RuCl(CO)2* → RuCl(CO)* + CO* on Al-terminated RuAl(100) by harmonic transition-state theory on optB88-vdW//rev-vdW-DF2 (remark: the same calculation in rev-vdW-DF2 missed its lab check on barriers) -> log10 k_f(200 °C) in s⁻¹ -4.6, log10 k_f(300 °C) in s⁻¹ -1.7, log10 k_f(400 °C) in s⁻¹ 0.3, lg(k_rev/s⁻¹) at 300 °C, site-normalised, unit coverages 7.9
amorphous In-Ga-Zn oxide (In:Ga:Zn = 10:1:1), O atom (bonded to 3 In; 3.63 Å from the defect) at an O vacancy (charge +2; the missing O was bonded to 3 In; nearest metals In at 2.3 Å, In at 2.5 Å, In at 3.0 Å, In at 3.2 Å and In at 3.5 Å) by HSE06 on r²SCAN geometries (remark: such values missed their lab check; a learned potential made the glass) -> NQCC C_Q for ¹⁷O 5.16 MHz
diamond-cubic Ge (Fd-3m), Au on Ge's site, charge -1, no free-carrier scattering, 1e20 defects/cm³ by r²SCAN + T-matrix and Boltzmann transport (remark: this method missed its lab check on dopants that give free carriers; rough, as its electronic state depends on the k-points; sensitive to a small gap between the defect's levels) -> avg. phonon-defect scattering rate (ΔM only, f = 0.5 THz) 0.034 ns⁻¹, avg. phonon-defect scattering rate (ΔM only, f = 1 THz) 0.81 ns⁻¹, avg. phonon-defect scattering rate (ΔM only, f = 1.5 THz) 12 ns⁻¹, avg. phonon-defect scattering rate (ΔM only, f = 2 THz) 66 ns⁻¹, avg. phonon-defect scattering rate (ΔM only, f = 3 THz) 24 ns⁻¹, avg. phonon-defect scattering rate (ΔM only, f = 4 THz) 9.8 ns⁻¹
gaseous MnCl, name: manganese monochloride by binary-encounter-Bethe (BEB) theory on Hartree-Fock orbitals with an ωB97M-V threshold (remark: not checked against measurements; Hartree-Fock's electronic state may differ from DFT's) -> total electron-impact ionization cross section at the peak 7.12 Å², electron energy at the peak of the ionisation cross section 64 eV
clean Ru(0001), surface Ru atom (bonded to 9 Ru, and to Cl of the adsorbate; level with the adsorbate-free surface's top heavy atom; one of 7 alike) beside reacted Si2Cl6 (split into ClSi (on Ru), 3 × Cl (on Ru) and Cl2Si (on Ru)), at a coverage of 0.99/nm² by r²SCAN on r²SCAN+rVV10 geometries (remark: other products may be lower) -> initial-state Bader charge of Ru (no core hole) 0.10 e, Bader charge on Ru in the core-hole state, including the charge of the hole -0.19 e, initial-state Ru 3d5/2 CLS range over like atoms (max − min) 0.12 eV
the gas-phase ion-pair formation e⁻ + BCl2(OH) → BCl2⁺ + OH⁻ + e⁻ by B2GP-PLYP-D3(BJ)//ωB97X-D3(BJ) (remark: not checked against measurements) -> E_th (thermochemical, 0 K) 11.80 eV
Co(0001) bearing 4.8 terrace Cl per nm², etch step *CoCl2 + *Cl → CoCl3(g) (the Co is an adatom, and takes Cl from the terrace), surface area of 0.84 nm² per cell by rev-vdW-DF2//r²SCAN+rVV10 (remark: not checked against measurements) -> E_rxn to the adsorbed product state 0.12 eV
SiF3N(CH3)2* → SiF2N(CH3)2* + F* on the Si-terminated tetragonal WSi2(112) surface by RPBE//rev-vdW-DF2 (remark: the saddle has no imaginary mode on a rigid slab; the reactant is unbound in this method, so this means little) -> intrinsic activation energy of the surface step, from the adsorbed reactant 0.74 eV
α-quartz SiO2 (P3221), As on Si's site next to interstitial O, in its lowest form at each charge by DD-r²SCAN (remark: not checked against measurements) -> (+/0) thermodynamic transition level above the valence band edge 3.63 eV, d(E_T − E_V)/dp, +1/0 level 24 meV/GPa, pressure coefficient of the (+1/0) transition level relative to the conduction band, as depth below the CBM 105 meV/GPa
F⁻ production by DEA to gas-phase WFCl5 with WCl5 as the neutral fragment by B2GP-PLYP-D3(BJ)//ωB97X-D3(BJ) (remark: not checked against measurements) -> E_th (thermochemical, 0 K) 0.51 eV
amorphous InGaZnO4 with a low mass density of 5.53 g cm⁻³, O atom (bonded to 2 In and 1 Zn; 2.88 Å from the defect) at an O vacancy holding one H (charge -1; as H on metal; the missing O was bonded to 1 Ga and 3 Zn; nearest metals Zn at 2.0 Å, Ga at 2.2 Å, Zn at 2.5 Å, Zn at 2.5 Å and Zn at 2.7 Å) by DFT-r2SCAN (remark: not checked against measurements; a learned potential made the glass; it may ionize in a larger cell; metals trap two of the electrons, and in HSE06 such forms are almost never as stable as charge +1; without the cell's charged background, about 0.2 eV higher per unit of positive charge; with the core hole its sign may differ) -> O 1s binding energy shift in the initial-state approximation, relative to the O mean in the pristine film -0.28 eV, initial-state O 1s core-level shift (CLS) from the same atom's binding energy in the pristine structure 0.00 eV
amorphous In-Ga-Zn-O (In:Ga:Zn = 1:3:2), Ga atom (neighbours O at 1.83, 1.83, 1.87 and 1.88 Å; nearest metal Zn at 3.00 Å; 3.16 Å from the defect) at an O vacancy holding two H (charge +1; as two H on metals; the missing O was bonded to 1 In, 1 Ga and 2 Zn; nearest metals Ga at 1.7 Å, Zn at 1.9 Å, Zn at 2.3 Å, In at 2.8 Å and Zn at 3.5 Å) by LAK on r²SCAN geometries (remark: a learned potential made the glass; the isotropic part lacks core polarization; this form is never the stable one in HSE06) -> ⁶⁹Ga isotropic hyperfine coupling constant -34.9 MHz, gallium-69 principal hyperfine value of least magnitude -31.4 MHz, ⁶⁹Ga hyperfine principal value (intermediate in magnitude) -36.3 MHz, principal value of A(⁶⁹Ga) with the largest magnitude -36.9 MHz
clean Mo(110), ordered monolayer of the phosphonic acid C6H7O3P (R-PO(OH)2 → RPO3* + H2, R = phenyl) by optB88-vdW on rev-vdW-DF2 geometries (remark: this kind of calculation missed its lab check) -> optimal packing density among 3.58, 4.09 and 4.77 (lowest energy per molecule) 3.58 molecules/nm²
C (Fd-3m, No. 227), substitutional osmium dopant (OsC), total magnetic moment 1 μB for q = +1 and 0 μB for q = 0 by DFT-r2SCAN (remark: one charge would lose its carrier to a band; such values missed their lab check) -> emission linewidth at 0 K for electron capture by the +1 charge state 0.17 eV
gas-phase reaction TaCl2(OiPr)3 → TaCl(OiPr)3 + Cl by ωB97M-V//PBE0-D3(BJ) -> bond dissociation enthalpy at 298 K 435.6 kJ mol⁻¹, ΔG_rxn at 298 K and 1 bar 392 kJ mol⁻¹, ΔG_rxn at 500 K and 1 bar 361 kJ mol⁻¹, ΔG_rxn at 700 K and 1 bar 331 kJ mol⁻¹
CH3CH2I on W(110) by r²SCAN+rVV10//rev-vdW-DF2 (remark: the same calculation in rev-vdW-DF2 missed its lab check on binding energies) -> adsorption free energy in the harmonic approximation at 200 °C and 10 Pa -0.35 eV, adsorption free energy in the harmonic approximation at 300 °C and 10 Pa -0.11 eV, adsorption free energy in the harmonic approximation at 400 °C and 10 Pa 0.13 eV